Calculated properties

compound & symmetry & case & method & lowest optical phonon frequency at Γ (imaginary shown as negative) [cm^-1] \\
\hline
zincblende AlAs & F4̄3m, no. 216 & (110) biaxial strain, ε∥ = +1.5%, ε⊥ = 0 & r2SCAN+D3(BJ) & 349.9 \\